SiGe(1 0 0) slab (Pmma, no. 51), film thickness: 7.9 Å, termination: H by PBEsol -> surface formation energy with respect to the bulk and H₂ molecules 0.262 J/m2